Calculated properties

r2SCAN+rVV10 predicts that the (0001) face of low quartz (SiO$_2$), initially adsorbate-free and closed by Si–O–Si linkages, with HCl adsorbed to an areal density of 3.5 nm⁻² (A = 1.44 nm² per surface cell) (remark: a rebuilt layer, which a real surface needn't reach) has a number of cleaved back bonds in the supercell of 22.